Q: What does r2SCAN+rVV10 give for C2H5BrN6PbS in P2_1/c?
A: The occupation n_2p per N atom is 3.6, the normalized first moment of the occupied N 2p projected density of states about the VBM is -5.82 eV, the occupation n_1s per H atom is 0.5, the normalized first moment of the occupied H 1s projected density of states about the VBM is -7.88 eV, the occupation n_3p per S atom is 4.3 and the normalized first moment of the occupied S 3p projected density of states about the VBM is -2.04 eV.

Task: estimate the r2SCAN meta-GGA result for Sc3CrAl3Si2 (scandium chromium aluminum silicide) in P-62m.
Answer: occupation n_3d per Sc atom 1.9, occupied Sc 3d band center relative to the Fermi level -2.21 eV, occupation n_3d per Cr atom 5.2, occupied Cr 3d band center relative to the Fermi level -2.17 eV, occupation n_3p per Al atom 2.4 and occupied Al 3p band center relative to the Fermi level -3.65 eV

Task: estimate the r2SCAN meta-GGA result for La5CuTi2O7S5 in Pnma.
Answer: occupation n_5d per La atom 1.4, normalized first moment of the occupied La 5d projected density of states about the VBM -3.51 eV, occupation n_4f per La atom 0.2, normalized first moment of the occupied La 4f projected density of states about the VBM -2.53 eV, occupation n_3d per Cu atom 9.7 and normalized first moment of the occupied Cu 3d projected density of states about the VBM -1.43 eV

Task: estimate the r2SCAN meta-GGA result for Ag2GaBi intermetallic in R-3m.
Answer: occupation n_4d per Ag atom 9.8, occupied Ag 4d band center relative to the Fermi level -5.24 eV, occupation n_4s per Ga atom 1.5, occupied Ga 4s band center relative to the Fermi level -6.17 eV, occupation n_4p per Ga atom 2.2 and occupied Ga 4p band center relative to the Fermi level -3.32 eV

Q: What does r2SCAN meta-GGA give for ordered Ba1.5Sr1.5Ag2 in Amm2?
A: The occupation n_5p per Ba atom is 6.0, the occupied Ba 5p band center relative to the Fermi level is -14.43 eV, the occupation n_4d per Ag atom is 9.9 and the occupied Ag 4d band center relative to the Fermi level is -4.94 eV.

Task: estimate the r2SCAN meta-GGA result for PtSbSe in P3m1.
Answer: occupation n_5d per Pt atom 8.8, occupied Pt 5d band center relative to the Fermi level -3.44 eV, occupation n_5s per Sb atom 1.8, occupied Sb 5s band center relative to the Fermi level -9.07 eV, occupation n_5p per Sb atom 2.9 and occupied Sb 5p band center relative to the Fermi level -3.26 eV

Task: estimate the r2SCAN meta-GGA result for CsK3Au2H6 (cesium potassium gold hydride) in P-3m1.
Answer: occupation n_1s per H atom 1.4 and normalized first moment of the occupied H 1s projected density of states about the VBM -2.71 eV

Task: estimate the r2SCAN meta-GGA result for MgAg2Au intermetallic in F-43m.
Answer: occupation n_4d per Ag atom 9.9, occupied Ag 4d band center relative to the Fermi level -4.96 eV, occupation n_5d per Au atom 9.8 and occupied Au 5d band center relative to the Fermi level -4.70 eV